{"compound": "OH-terminated α-cristobalite SiO2(101) (single silanols, 4.9 OH/nm²)", "system": "reaction O-H* + Hf(MeCp)2Me(OMe) → O-Hf(MeCp)2Me* + MeOH (Hf(MeCp)2Me(OMe) = methoxo(methyl)bis(methylcyclopentadienyl)hafnium), 1.63 nm² cell, gas at 10 Pa", "method": "transition-state theory on ωB97M-V//r2SCAN+rVV10", "remark": "r2SCAN+rVV10 missed its lab check on sticking probabilities", "activation energy for reaction out of the adsorbed state from the Arrhenius equation at 250 °C [eV]": 0.32, "log10[k(250 °C)/s⁻¹] for the adsorbed precursor state reacting": 7.7, "log kb (base 10, backward reaction, s⁻¹) at 250 °C": 3.6, "log10 of the reactive sticking probability at 250 °C": -1.4}
{"compound": "amorphous HfO2 with 6.7 OH per 100 Å² of surface", "system": "reaction O-H* + HfCp(NMe2)3 → O-Hf(C5H5)(NMe2)2* + HNMe2 (HfCp(NMe2)3 = (cyclopentadienyl)tris(dimethylamido)hafnium) at a full inhibitor layer of 1,2,4-triazole (bound by triazole + OH* → C2H2N3* + H2O; 4.2 per nm²), less one molecule per cell,, 1.19 nm² cell, gas at 10 Pa", "method": "transition-state theory on rev-vdW-DF2//r2SCAN+rVV10", "remark": "not checked against measurements; a surface atom is drawn up, over an unknown barrier; from a constrained structure, not a true saddle; one patch of a glass that a learned potential made; the top may be a constrained point on the way into the layer; with estimated vibrations", "activation energy for reaction out of the adsorbed state from the Arrhenius equation at 250 °C [eV]": 1.28, "log10[k(250 °C)/s⁻¹] for the adsorbed precursor state reacting": -3.1, "log kb (base 10, backward reaction, s⁻¹) at 250 °C": 2.5, "log10 of the reactive sticking probability at 250 °C": -14.9}
{"compound": "Cu (111), bare", "system": "reaction Ru(dmpd)2 → C14H21Ru* + H* (by C-H scission; Ru(dmpd)2 = bis(2,4-dimethylpentadienyl)ruthenium), 1.48 nm² cell, gas at 10 Pa", "method": "transition-state theory on rev-vdW-DF2//r2SCAN+rVV10", "remark": "this method missed its lab check on sticking probabilities", "activation energy for reaction out of the adsorbed state from the Arrhenius equation at 250 °C [eV]": 1.12, "log10[k(250 °C)/s⁻¹] for the adsorbed precursor state reacting": 1.8, "log kb (base 10, backward reaction, s⁻¹) at 250 °C": 7.9, "log10 of the reactive sticking probability at 250 °C": -7.8}
{"compound": "Ru (0001), bare", "system": "reaction Mn(EtCp)2 → C14H17Mn* + H* (by C-H scission; Mn(EtCp)2 = bis(ethylcyclopentadienyl)manganese), 1.01 nm² cell, gas at 10 Pa", "method": "transition-state theory on optB88-vdW//r2SCAN+rVV10", "remark": "r2SCAN+rVV10 missed its lab check on sticking probabilities; crowded by its periodic images; the adsorbed molecule has a nearly broken bond", "activation energy for reaction out of the adsorbed state from the Arrhenius equation at 250 °C [eV]": 0.23, "log10[k(250 °C)/s⁻¹] for the adsorbed precursor state reacting": 10.8}
{"compound": "clean TiN (100) facet", "system": "reaction Mo(CO)6 → Mo(CO)5* + CO* at a full inhibitor layer of hexafluoroacetylacetone (enol) (bound by Hhfac → C5HO2F6* + ½ H2; 2.8 per nm²), less one molecule per cell,, 1.78 nm² cell, gas at 10 Pa", "method": "transition-state theory on rev-vdW-DF2//r2SCAN+rVV10", "remark": "not checked against measurements; its electronic state is in doubt; with estimated vibrations", "activation energy for reaction out of the adsorbed state from the Arrhenius equation at 250 °C [eV]": 1.58, "log10[k(250 °C)/s⁻¹] for the adsorbed precursor state reacting": -2.1, "log kb (base 10, backward reaction, s⁻¹) at 250 °C": 6.0, "log10 of the forward rate per site in s⁻¹ at 250 °C, ignoring the reverse reaction": -15.7}
{"compound": "W (110), bare", "system": "reaction C8H10N* + H2O → PhNMe2 + OH* at a full inhibitor layer of N,N-dimethylaniline (bound by PhNMe2 → C8H10N* + ½ H2; 2.0 per nm²), 1.48 nm² cell, gas at 10 Pa", "method": "transition-state theory on r2SCAN+rVV10", "remark": "this method missed its lab check on layers' densities and losses; a higher saddle may lie on the way; a lower path may exist", "activation energy for reaction out of the adsorbed state from the Arrhenius equation at 250 °C [eV]": 1.24, "log10 of the attempt frequency for reaction from the adsorbed state in s⁻¹ at 250 °C": 9.9, "log10[k(250 °C)/s⁻¹] for the adsorbed precursor state reacting": -2.0, "log kb (base 10, backward reaction, s⁻¹) at 250 °C": 2.0, "log10 of the reactive sticking probability at 250 °C": -14.9}